Calculated properties

At the transition-state theory on HSE06-D3(BJ)//r2SCAN+rVV10 level, the reaction O-H* + Ru(EtCp)2 → O-Ru(EtCp)* + EtCpH (Ru(EtCp)2 = bis(ethylcyclopentadienyl)ruthenium) at a full inhibitor layer of 2,2,6,6-tetramethyl-3,5-heptanedione (enol) (bound by Hthd + OH* → C11H19O2* + H2O; 1.4 per nm²), less one molecule per cell, on OH-terminated amorphous SiO₂ (4.1 OH nm⁻²) (1.45 nm² supercell, gas pressure 10 Pa) (remark: not checked against measurements; one patch of a glass that a learned potential made; the product can fall back, so it assumes a further step that takes 1 s; the slab has a lower form; with estimated vibrations) shows a log10 of the net turnover frequency in s⁻¹ at 250 °C, neglecting competing reactions of -12.8 and a log10 of the net turnover frequency in s⁻¹ at 350 °C, neglecting competing reactions of -10.3.